Compound & Symmetry & System & Theory & Remark & Result \\
\hline
amorphous oxide with a metal composition of In:Ga:Zn = 1:3:2 & - & O atom (bonded to 3 Ga and 1 Zn; 2.92 Å from the defect) at an O vacancy (charge 0; the missing O was bonded to 1 Ga and 3 Zn; nearest metals Zn at 1.2 Å, Ga at 1.4 Å, Zn at 3.0 Å, Zn at 3.2 Å and Ga at 3.2 Å) & HSE06 on r2SCAN geometries & such values missed their lab check; a learned potential made the glass; includes a lasting rearrangement of the glass & C_Q (e²qQ/h) of ¹⁷O 2.87 MHz \\
Si & - & Au–Te complex (AuSi–TeSi), charge +1, spin 1, about C3v symmetry, nucleus: Si with 4 Si at 2.34 to 2.36 Å, 3.86 Å from the atom with the most spin, mean of 6 alike & r2SCAN on HSE06 geometries & the ground state is unsure; the isotropic part lacks core polarization & isotropic hyperfine interaction with the ²⁹Si nucleus -8.77 MHz; anisotropic ²⁹Si hyperfine constant b (A∥ = a + 2b) -2.08 MHz \\
Hf(NEtMe)4 adsorbed on bare GaAs(110) & - & coverage 0.55 per nm², intact & HSE06-D3//r2SCAN+rVV10 & the same calculation in r2SCAN+rVV10 missed its lab check & E$_{slab}$+ads − E$_{slab}$ − E$_{ads}$,free -2.08 eV \\
reaction SiH3CH3* → CH3* + SiH3* on Si-terminated MnP-type RhSi(011) (axes b < a < c) precovered with 4.4 CH2CHCH2 per nm² & - & surface cell area 1.58 nm² & optB88-vdW//rev-vdW-DF2 & the same calculation in rev-vdW-DF2 missed its lab check on clean surfaces' barriers; the barrier may be too high, as the path starts above the reactants' lowest state; the layer rearranges into a higher form than its reference, and a lower one may exist; it binds differently on the clean surface & change in apparent activation energy relative to the clean surface, both measured from the gas phase 2.75 eV \\
baddeleyite-type HfO$_{2}$ & - & vacancy–H complex (V$_{Hf}$–H$_{i}$), net magnetization 0 μB (q = +1), 1 μB (q = 0), metastable geometry for q = 0 & hybrid DFT (HSE06) & a lower electronic state was found; such values missed their lab check & E$_{rel}$ (q = +1, from the q = 0 geometry) 2.27 eV; E$_{rel}$ (q = 0, from the q = +1 geometry) 4.02 eV \\
interstitial H in amorphous In-Mg oxide (In:Mg = 5:1) & - & 145-atom sample no. 4, Fermi level at the conduction band minimum, against ½H2 & DD-PBE0 & a learned potential made the glass; not checked against measurements; includes a lasting rearrangement of the glass & formation energy E$_{f}$ at the most favorable site for OH with two neighboring trapped electrons at charge -1 0.07 eV \\
pristine Cu(111) after an uptake of 4.6 S atoms nm⁻² & - & recoil ejection of S from the surface, S knocked outward at 0° to the surface normal, no atom higher, 3 S-Cu bonds to the substrate, 0.66 nm² supercell at 0 K & DFT (r2SCAN) & - & mean length of its S–Cu bonds with the surface prior to the kick 2.19 Å; q(S) of the kicked atom (Bader partitioning, before recoil) -0.55 e; pre-recoil average Bader net charge of the copper atoms bonded to it 0.13 e \\
bare Ir(111) surface & - & recoil ejection of Ir from the surface, outermost Ir pushed directly away from the surface along its normal, 9 Ir-Ir bonds holding it, 0.76 nm² cell at 0 K & r2SCAN+rVV10 on r2SCAN geometries & the same calculation in r2SCAN missed its lab check on differences between elements' cohesive energies & energy to remove a neutral Ir atom to infinity without relaxation 9.40 eV \\
non-crystalline Ga-Zn oxide of metal composition Ga:Zn = 1:5 & - & Zn atom (with a share of the trapped electrons; neighbours O at 1.99, 2.01 and 2.13 Å; nearest metal Zn at 2.48 Å; 1.72 Å from the defect) at an O vacancy holding one H (charge -1; as H on metal; the missing O was bonded to 4 Zn; nearest metals Zn at 1.6 Å, Zn at 1.7 Å, Zn at 1.7 Å, Zn at 2.2 Å and Zn at 3.5 Å) & DFT (r2SCAN) & a learned potential made the glass; metals trap two of the electrons, and in HSE06 such forms are almost never as stable as charge +1 & change in atomic-sphere s occupancy Δn$_{s}$ (same atom, with the defect minus without) 0.06 \\
amorphous In-Ga-Zn oxide (In:Ga:Zn = 5:1:6) & - & O atom (neighbours Zn at 1.95 Å (which has 4 O), Zn at 1.98 Å (4 O), In at 2.13 Å (5 O), Zn at 2.21 Å (4 O); 2.35 Å from the defect) at an O vacancy (charge +2; the missing O was bonded to 2 In and 2 Zn; nearest metals In at 2.2 Å, Zn at 2.5 Å, Zn at 2.5 Å, Zn at 2.9 Å and Zn at 3.2 Å) & HSE06 ΔSCF on r2SCAN geometries & not checked against measurements; a learned potential made the glass; includes a lasting rearrangement of the glass; without the cell's charged background, about 0.2 eV higher per unit of positive charge & oxygen 1s core-level binding energy minus its mean value in the film without defects 0.94 eV \\
o-Hf$_{0.5}$Zr$_{0.5}$O$_{2}$(100)/a-SiO$_{2}$ heterostructure & - & O atom (bonded to 1 H at 0.96 Å and 1 Si at 1.65 Å with an angle of 115°; bonded to the added H; 1.3 Å into the amorphous SiO2 from the interface) at interstitial H (charge +1; 2.1 Å into the amorphous SiO2 from the interface) in a stack & hybrid DFT (HSE06) & one small model of the interface; the alloy is an ordered stand-in & ground-state intrinsic atomic orbital charge q$_{IAO}$ of O -0.85 e \\
amorphous In-Ga oxide (In:Ga = 1:1) & - & O atom (bonded to 1 In and 2 Ga at 1.81 to 2.27 Å), defect-free, quenched sample 7 & r2SCAN with semicore states & such values missed their lab check; a learned potential made the glass & C_Q (e²qQ/h) of ¹⁷O 3.87 MHz \\
amorphous In-Ga-Zn oxide (In:Ga:Zn = 1:3:6) & - & Zn atom (bonded to 4 O at 1.96 to 2.07 Å), defect-free, quenched sample 6 & LAK on r2SCAN geometries & such values missed their lab check; a learned potential made the glass; the sign means little, as η is near 1 & electric quadrupole interaction constant C_Q(⁶⁷Zn) 17.0 MHz \\
O vacancy capturing one H in amorphous In-Y-O (In:Y = 5:1) & - & charge -1, H coordinated by 2 In (1.87 Å, 2.04 Å), nearest-neighbour O of H at 2.71 Å & DFT (r2SCAN) & a learned potential made the glass; this method's wavenumbers just missed their lab check & highest harmonic vibrational frequency of H 1416 cm^-1; Bader charge on H -0.48 e \\
α-Ga$_{2}$O$_{3}$ (R-3c) with Si/(Si+Ga) = 6.25% (2.6×10²¹ cm⁻³) & - & periodically repeated neutral dopants, lattice constants fixed at the undoped r2SCAN values, no SOC & DFT (r2SCAN) & the same calculation in HSE06 missed its lab check & optical effective mass for the same electron doping modeled by a rigid Fermi-level shift in the undoped host 0.538 m0; unscreened Drude plasma frequency of the pure host with equivalent rigid-band electron doping 2.58 eV \\
W at the Σ7 (321)[-111] symmetric tilt grain boundary in fcc Rh & - & 1.23 solute atoms per nm² & RPBE & the same calculation in r2SCAN missed its lab check; the solute's site lies off the boundary plane & impurity segregation energy at its preferred segregation site, relative to its preferred site in bulk rhodium (negative if bound) -0.02 eV \\
bare Pd(111) & - & C atom (in CH3Ga; bonded to 3 H and Ga) of reacted GaMe3 (split into CH3Ga (on Pd) and 2 × CH3 (on Pd)), coverage 0.95 per nm² & PBEsol ΔSCF on r2SCAN+rVV10 geometries & not checked against measurements; other products may be lower & chemical shift ΔE$_{b}$ of the C 1s core level, vacuum-referenced by adding the adsorbate-free surface's work function, relative to C bound to 3 H and Ga in an isolated Ga(CH3)3 molecule -0.66 eV \\
HfZrO$_{4}$ & Pc, monoclinic & substitutional Ag impurity at the Hf site (AgHf), polar orthorhombic phase, Hf and Zr in alternate (001) planes, charge -2, spin 1/2, about C1 symmetry, nucleus: Zr with 7 O at 2.05 to 2.24 Å, 3.44 Å from the atom with the most spin & r2SCAN on HSE06 geometries & hardly checked against measurements for such a metal; the isotropic part lacks core polarization; in a test radical the isotropic part was over 25% off the all-electron value & ⁹¹Zr dipolar hyperfine term T (A∥ = a$_{iso}$ + 2T) -0.29 MHz \\
amorphous Si2N2O with 1.7 NH2, 3.4 OH and 3.4 NH per nm² & - & etch step (*NH)2(*O)Si(OH) + HF(g) + H2O(g) → (*NH)2(*O)SiF + H2O(g) + H2O(g) (HF replacing OH, with H2O as the proton's relay), at the Si that starts bonded to O at 1.62, O at 1.66, N at 1.70 and N at 1.73 Å, whose 1.62 Å bond breaks, 1.18 nm² cell & HSE06-D3(BJ)//r2SCAN+rVV10 & r2SCAN+rVV10 missed its lab check on barriers; a higher saddle may lie on the way; its edge-sharing tetrahedra may be unusually reactive; one patch of a glass that a learned potential made; one site of one small amorphous model; the saddle may be that of another motion; the surface is metastable, as it has a lower form & activation energy from the adsorbed state 1.36 eV; saddle-point energy relative to the separated-reactant asymptote -0.18 eV; backward barrier from the surface-bound products 0.77 eV; overall energy barrier (largest increase from any state to a subsequent one, including desorption) 1.36 eV \\
non-crystalline In-Zn oxide of metal composition In:Zn = 2:1 & - & O atom (bonded to 3 In; to 3 In and 1 Zn without the defect; 3.84 Å from the defect) at interstitial H (charge -1; as a hydroxyl; nearest metals In at 2.4 Å, In at 2.7 Å, In at 2.7 Å, In at 2.8 Å and Zn at 2.8 Å) & HSE06 on r2SCAN geometries & such values missed their lab check; a learned potential made the glass; the structure isn't a minimum in HSE06; it may ionize in a larger cell; metals trap two of the electrons, and in HSE06 such forms are almost never as stable as charge +1 & C_Q (e²qQ/h) of ¹⁷O -4.70 MHz \\
α-In$_{2}$Se$_{3}$-type monolayer of Ga$_{2}$S$_{2}$Se (S-Ga-S-Ga-Se from the bottom) & - & energy zero: polar form, fourfold metal down, structure: AbCaB, sixfold metals, middle anion centred, lattice of the polar form & HSE06 on r2SCAN+rVV10 geometries & not checked against measurements & energy relative to the polar form 588.69 meV per 5-atom cell \\
4H-SiC & P6$_{3}$mc, hexagonal & Cl–F complex (Cl$_{C}$–F$_{i}$), at the k site of C, total magnetic moment 0 μ_B for q = +2 and 1 μ_B for q = +1 & DFT (r2SCAN) & such values missed their lab check & FWHM at 0 K of the luminescence from electron capture by a centre of charge +2 0.28 eV; photoluminescence linewidth at 0 K for recombination of a valence-band hole with the defect in charge state +1 0.44 eV \\
gaseous OsBr & - & name: osmium monobromide & binary-encounter-Bethe (BEB) theory on G0W0 levels//ωB97X-D3(BJ) & not checked against measurements & Maxwellian electron-impact ionization rate coefficient at T$_{e}$ = 2 eV 9.8e-16 m³/s; Maxwellian electron-impact ionization rate coefficient at T$_{e}$ = 3 eV 5.8e-15 m³/s; Maxwellian electron-impact ionization rate coefficient at T$_{e}$ = 5 eV 2.8e-14 m³/s; Maxwellian electron-impact ionization rate coefficient at T$_{e}$ = 10 eV 1.1e-13 m³/s \\
hexagonal La2O3 & P-3m1 & Hf on La's site next to a vacancy of La, charge 0, on the O site with 4 La at 2.37 to 2.45 Å, atom: O with 1 O at 1.49 Å, 1 Hf at 2.23 Å and 2 La at 2.50 to 2.58 Å, part of the defect & PBEsol ΔSCF on r2SCAN geometries & such values missed their lab check & O 1s XPS chemical shift vs. the mean of all oxygen sites in the defect-free crystal 2.94 eV \\
amorphous In-Ga-Zn oxide (In:Ga:Zn = 1:2:1) & - & O atom (bonded to 2 In and 2 Zn; 3.71 Å from the defect) at interstitial H (charge +1; as a hydroxyl; nearest metals Ga at 2.4 Å, Ga at 2.8 Å, Ga at 2.8 Å, Zn at 2.8 Å and Ga at 2.9 Å) & HSE06 on r2SCAN geometries & such values missed their lab check; a learned potential made the glass; includes a lasting rearrangement of the glass & C_Q (e²qQ/h) of ¹⁷O 2.26 MHz \\
homogeneous gas reaction in which Al(CH$_{3}$)$_{2}$Cl and SiH$_{2}$I$_{2}$ swap ligands to yield Al(CH$_{3}$)$_{2}$I and SiH$_{2}$ClI & - & - & ωB97X-D3(BJ) & - & reacting Al-Cl bond length in reactant 1 2.11 Å; Mayer bond index for the Al-Cl bond that reacts in the first reactant 1.14; Hirshfeld charge of Al in the first reactant 0.58 e; bond distance d(Si–I) (reactant 2, reacting bond) 2.41 Å; Si–I Mayer bond order in the second reactant (reacting bond) 1.18; Hirshfeld (stockholder) charge of silicon in the second reactant 0.24 e \\
a shorted capacitor of polar (Pca21) Hf0.5Zr0.5O2 (111) between Rh(111) electrodes & - & 6 cation planes thick, ordered alloy, fcc Rh strained to fit the film, abrupt single-domain model, polarization counted from cubic fluorite, with 1 O removed for each outermost cation at its top interface, polarized toward the top interface & r2SCAN+rVV10 & the same calculation in HSE06 missed its lab check & Schottky barrier for electrons Φ$_{Bn}$ (P away from the contact) 1.90 eV; φ$_{Bn}$ at the interface where P points from the film into the electrode 1.35 eV; depth of the valence-band maximum below the electrode Fermi level (P away from the interface) 2.67 eV; hole barrier Φ$_{h}$ at the interface with positive bound polarization charge 3.22 eV \\
Mg in place of one Mo atom 5.2 Å below the Mo(111) surface & - & - & rev-vdW-DF2 & this method missed its lab check on pure metals & substitutional energy of Mg at the Mo site (μ_Mg and μ_Mo from the pure solids) 1.28 eV \\
pristine Al(111) & - & ordered monolayer of the thiol C11H25NS (R-SH → RS* + ½ H2, R = 11-aminoundecyl), areal density 3.63 nm⁻², 1-molecule supercell & optB88-vdW on rev-vdW-DF2 geometries & this kind of calculation missed its lab check; such changes were mostly too negative; noisy by about 0.05 eV; a thicker slab binds a little more weakly & Φ$_{coated}$ − Φ$_{uncoated}$ -0.50 eV \\
amorphous AlOF & - & ligand transfer F* + In(CH3)3 → CH3* + InF(CH3)2, which hands CH3 to a top Al atom (originally bonded to 4 F and 2 O), 1.39 nm² cell & rev-vdW-DF2//r2SCAN+rVV10 & r2SCAN+rVV10 missed its lab check on barriers; a lower path may exist; no saddle was found; one site of one small amorphous model; the barrier may be largely the molecule's release from another site; the starting site has a lower form & activation energy from the adsorbed state 2.27 eV \\
InMe3 adsorbed on GaN(0001), with three F for every four top Ga atoms & - & coverage 0.95 per nm², reacted: split into InC2H6 (on F and Ga) and CH3 (on Ga), 1 In-C bond opened & HSE06-D3//r2SCAN+rVV10 & not checked against measurements; the slab has an unscreened polarization field & reactive adsorption energy relative to the gas-phase molecule (negative = exothermic) -3.91 eV \\
gaseous GaMe2(iPr-amd) & - & name: (N,N'-diisopropylacetamidinato)dimethylgallium & G0W0@ωB97X-D3(BJ)//ωB97X-D3(BJ) & not checked against measurements & electron binding energy of occupied level 14, numbered downward from the highest with degenerate levels taken together 14.7 eV; electron binding energy of occupied level 15, numbered downward from the highest with degenerate levels taken together 15.3 eV; electron binding energy of occupied level 16, numbered downward from the highest with degenerate levels taken together 16.3 eV; electron binding energy of occupied level 17, numbered downward from the highest with degenerate levels taken together 16.8 eV; electron binding energy of occupied level 18, numbered downward from the highest with degenerate levels taken together 17.5 eV; electron binding energy of occupied level 19, numbered downward from the highest with degenerate levels taken together 18.8 eV \\